* C54 TiSi2(001) / 7 atomic planes of N-terminated rock-salt TaN(111) / C54 TiSi2(001) junction, listed from the bottom up, matched at 3:7:3 surface cells, strained by up to 0.4%, each crystal's close-packed rows turned from the last one's by 18° then 18°, with a the shortest axis and c the longest: PBEsol + Landauer transport (remark: the same calculation in r2SCAN missed its lab check on sharp joins of pure metals; an idealized interface; a layer is distorted or partly rebuilt) ASR (area-specific resistance) 6.32 fΩ m², mean reflection coefficient for electrons 77.3 %, Landauer G/A 0.1224 ×10¹⁵ S/m²
* (42-61) twin boundary of TaN with the WC structure: PBEsol + Landauer transport (remark: the same calculation in r2SCAN missed its lab check on pure metals' clean boundaries; sensitive to the cell, as the crystal has few channels) ASR (area-specific resistance) 60.7 fΩ m², mean reflection coefficient for electrons 73.2 %, Landauer G/A 0.01207 ×10¹⁵ S/m²
* the (10-16)[1-210] symmetric tilt grain boundary in hcp Ti: LDA + Landauer transport (remark: the same calculation in r2SCAN missed its lab check; its magnetic state is unsure) ASR (area-specific resistance) 2.16 fΩ m², mean reflection coefficient for electrons 60.7 %, Landauer G/A 0.2813 ×10¹⁵ S/m²
* CsCl-type IrAl(110) on both sides of 7 atomic planes of N-terminated rock-salt TaN(111), listed from the bottom up, matched at 8:12:8 surface cells, strained by up to 3.2%, each crystal's close-packed rows turned from the last one's by 7° then 7°: r2SCAN + Landauer transport (remark: this method missed its lab check on sharp joins of pure metals; an idealized interface; a form of nearly equal energy has another resistance; sensitive to the Fermi level; a layer is distorted or partly rebuilt; may not be converged; tunneling, so only an order of magnitude) ASR (area-specific resistance) 1160 fΩ m², mean reflection coefficient for electrons 99.7 %, Landauer G/A 0.0008567 ×10¹⁵ S/m²